Computed values

lone Zr adatom on stepped Pd(111) at the B step (triangular microfacet) by DFT-PBEsol (remark: the adatom is metastable, as it's lower once it enters or rearranges the surface; the program warned about an electronic state) => closest Pd contact distance at the base of the step 2.49 Å, atoms-in-molecules (Bader) charge at the step foot 1.51 e, Hirshfeld local magnetic moment magnitude at the bottom of the step 0.00 μB